formula; space group; system; functional; remark; result
GaP (gallium phosphide); #194; -; PBE+D3(BJ); -; "electronic density of states near the Fermi level (within about 0.2 eV) 0.362 states/eV per atom; mean Fermi velocity ⟨vF⟩ 7.576 10⁵ m/s; energy relative to wurtzite 374.1 meV atom⁻¹"
Tl2OsCl3Br3; Fmm2; +3.6% biaxial strain in the (001) plane, other dimensions held; GGA-PBEsol; -; "electronic density of states near the Fermi level (within about 0.2 eV) 0.529 states/eV per atom; spin polarization near the Fermi level -98.28 %; maximum local spin moment 1.266 μB; strain energy 7.299 meV atom⁻¹; avg. in-plane stress (+ = tension) 1.240 GPa"
CoCu; #194; +1.6% uniaxial strain along [1-100], other dimensions held; GGA-PBE; -; net magnetization 0.78 μB per atom
HfSnS2Te2; -; nanosheet, -1.5% uniaxial strain in its plane, at right angles to a shortest lattice vector; GGA-PBEsol; -; "electronic density of states near the Fermi level (within about 0.2 eV) 0.258 states/eV per atom; strain energy 1.523 meV atom⁻¹; uniaxial stress (tension positive) -0.761 N/m"
SbBP2; #156; at 4.5 GPa; rev-vdW-DF2; -; electronic density of states near the Fermi level (within about 0.4 eV) 0.298 states/eV per atom
AlB3N4; #44; -; PET-OMAD-S+D3(BJ) (machine-learned potential); -; volume per atom 9.4 Å^3/atom
La2Ir2Ga3Sb3; Cm; -1% biaxial strain in the (001) plane; GGA-PBE; -; "electronic density of states near the Fermi level (within about 0.2 eV) 0.367 states/eV per atom; strain energy 2.017 meV atom⁻¹; avg. in-plane stress (+ = tension) -1.274 GPa"
Co3Pd2Ge2Si3; #65; at 8 GPa; r²SCAN; -; electronic density of states near the Fermi level (within about 0.2 eV) 0.607 states/eV per atom
Ga2AlNSb2; #156; -; PET-OMat-S (machine-learned potential); without LO-TO splitting; ω_max(Γ) 678 1/cm
InAl3O6; R3; -; PBEsol+D3(BJ); -; CBM effective mass 0.37 m_e
TaTi2N3; P-6m2; -; MACE-MPA-0 (machine-learned potential); -; volume per atom 10.2 Å^3/atom
Ti2CdSi; #74; -; GGA-PBE; doubtful: it includes the strain energy of another functional's geometry; ΔHf -0.22 eV/atom